First-principles data

formula	space group	theory	result
PbCdZnO₄	Imma	DFT (r2SCAN)	energy of formation -1.21 eV per atom
GdRh₂B₂C	I4/mmm	DFT (r2SCAN)	interband ε2 (0.5 eV) 25; interband ε2 (0.75 eV) 24; interband ε2 (1 eV) 22; interband ε2 (1.25 eV) 23; interband ε2 (1.5 eV) 20; interband ε2 (2 eV) 18
MgVSiO5	Cc	r2SCAN+U	Curie temperature 5.4 K; mean field temperature 11 K; Curie Weiss temperature 11 K; magnon bandwidth 10 meV; spin wave stiffness 9.0 meV Å²; exchange stiffness 0.04 pJ/m
Cr2IrB2	Immm	DFT (r2SCAN)	nearest neighbours (B–B) 1.74 Å; nearest neighbours (Ir–B) 2.18 Å; nearest neighbours (Cr–B) 2.36 Å
LaCrSbO6	Cc	r2SCAN+U	elastic constant (C44) 56.5 GPa; elastic constant (C55) 52.3 GPa; elastic constant (C66) 71.1 GPa; elastic constant (C15) -25.8 GPa; elastic constant (C25) 27.2 GPa; elastic constant (C35) 2.8 GPa
MnZn₆	Fm-3m	DFT (r2SCAN)	volume 15.0 Å³ per atom
AgAsF6	Fm-3m	DFT (r2SCAN)	energy of formation -2.05 eV per atom
K3PaCl7	Cm	r2SCAN+rVV10 shifted to the HSE06 gap	refractive index at 589 nm (at 8° from a) 1.62; refractive index at 589 nm (nearly perpendicular to the ab plane) 1.64; refractive index at 589 nm (along b) 1.65